According to HSE06+D3(BJ), a V_S carrying 2 extra F atoms near the amorphous HfO$_{2}$/single-layer WS$_{2}$ interface (1.5 Å into the monolayer WS2 from interface 1) (remark: one site in one model; shallow levels aren't counted; includes a wider rearrangement of the stack) has an equilibrium charge state at E$_{F}$ = E$_{VBM}$ of monolayer WS$_{2}$ of 2 e and a thermodynamically stable charge state q at E$_{F}$ = E$_{c}$ of monolayer WS$_{2}$ of -2 e.